Formula, Space group, Functional, Result
BaNi2Ge, Pmmn, r2SCAN, ω_max 289 cm^-1; average phonon frequency ⟨ω⟩ 147 cm^-1; Debye temperature from the mean lattice vibrational frequency 283 K; maximum phonon gap 0 cm^-1; energy of zero-point lattice vibrations 27.4 meV/atom; constant-volume specific heat capacity at 298 K 0.290 J/(g K)
La2CrO2Se2, No. 2, r2SCAN, ω_max 529 cm^-1; highest LO phonon frequency at Γ 529 cm^-1; average phonon frequency ⟨ω⟩ 207 cm^-1; Debye temperature from the mean lattice vibrational frequency 397 K; maximum phonon gap 44 cm^-1; energy of zero-point lattice vibrations 38.5 meV/atom
CrOCl, No. 59, r2SCAN+U+rVV10, ω_max 689 cm^-1; highest LO phonon frequency at Γ 660 cm^-1; average phonon frequency ⟨ω⟩ 335 cm^-1; Debye temperature from the mean lattice vibrational frequency 644 K; maximum phonon gap 0 cm^-1; energy of zero-point lattice vibrations 62.4 meV/atom
LiNb3O8, No. 63, r2SCAN, ω_max 1021 cm^-1; highest LO phonon frequency at Γ 1021 cm^-1
Gd3InO6, No. 36, r2SCAN, ω_max 629 cm^-1; highest LO phonon frequency at Γ 629 cm^-1; average phonon frequency ⟨ω⟩ 294 cm^-1; Debye temperature from the mean lattice vibrational frequency 565 K; maximum phonon gap 14 cm^-1; energy of zero-point lattice vibrations 54.7 meV/atom
MnCr2F8, No. 121, r2SCAN+U, ω_max 652 cm^-1; highest LO phonon frequency at Γ 652 cm^-1; average phonon frequency ⟨ω⟩ 310 cm^-1; Debye temperature from the mean lattice vibrational frequency 595 K; maximum phonon gap 46 cm^-1; energy of zero-point lattice vibrations 57.7 meV/atom
SrIn2P2, No. 194, r2SCAN+rVV10, ω_max 320 cm^-1; highest LO phonon frequency at Γ 320 cm^-1; average phonon frequency ⟨ω⟩ 172 cm^-1; Debye temperature from the mean lattice vibrational frequency 331 K; maximum phonon gap 31 cm^-1; energy of zero-point lattice vibrations 32.0 meV/atom
CrTi2S6, No. 12, r2SCAN+rVV10, ω_max 382 cm^-1; average phonon frequency ⟨ω⟩ 237 cm^-1; Debye temperature from the mean lattice vibrational frequency 455 K; maximum phonon gap 0 cm^-1; energy of zero-point lattice vibrations 44.1 meV/atom; constant-volume specific heat capacity at 298 K 0.586 J/(g K)